{"formula": "TiFe2Si", "sg": "Fm-3m, No. 225", "case": "carbon interstitial (C_{i})", "xc": "PBEsol", "remark": "may include the filling of a band", "binding energy of one added C atom [eV]": -3.51}